Computed values

Calculations on a neutral Be atom on Ga's site in bare GaAs(001)-c(4×4) (β structure) (lateral cell area of 1.28 nm²) with r2SCAN+rVV10 (remark: this method missed its lab check) yield a segregation energy from the ninth atomic layer to the third atomic layer (negative if favourable) of -0.19 eV, a segregation energy from the ninth atomic layer to the fifth atomic layer (negative if favourable) of 0.03 eV and a segregation energy from the ninth atomic layer to the seventh atomic layer (negative if favourable) of 0.03 eV.
With RPBE//r2SCAN+rVV10, we obtain for a neutral Si atom on Ga's site in bare GaAs(001)-c(4×4) (β structure) (lateral cell area of 1.28 nm²) (remark: r2SCAN+rVV10 missed its lab check) a segregation energy from the ninth atomic layer to the third atomic layer (negative if favourable) of -0.69 eV, a segregation energy from the ninth atomic layer to the fifth atomic layer (negative if favourable) of -0.26 eV and a segregation energy from the ninth atomic layer to the seventh atomic layer (negative if favourable) of -0.12 eV.
Calculations on a neutral Ge atom on Ga's site in bare GaAs(001)-c(4×4) (β structure) (lateral cell area of 1.28 nm²) with rev-vdW-DF2//r2SCAN+rVV10 (remark: r2SCAN+rVV10 missed its lab check) yield a segregation energy from the ninth atomic layer to the third atomic layer (negative if favourable) of -0.51 eV, a segregation energy from the ninth atomic layer to the fifth atomic layer (negative if favourable) of -0.13 eV and a segregation energy from the ninth atomic layer to the seventh atomic layer (negative if favourable) of 0.02 eV.
With RPBE//r2SCAN+rVV10, we obtain for a neutral Te atom on P's site in H-covered InP(001)-2×2 (one H on each dimer, 1.39 nm² cell) (remark: r2SCAN+rVV10 missed its lab check) a segregation energy from the ninth atomic layer to the third atomic layer (negative if favourable) of -0.24 eV, a segregation energy from the ninth atomic layer to the fifth atomic layer (negative if favourable) of -0.16 eV and a segregation energy from the ninth atomic layer to the seventh atomic layer (negative if favourable) of -0.09 eV.